Simulation summary

[r2SCAN+rVV10] Ca2CoCuO4 [Cmmm] (remark: doubtful: the cell and its end members may not have kept one structure): ΔE_mix vs. Cmmm CaCuO2 and Cmmm CaCoO2 = -17.12 meV atom⁻¹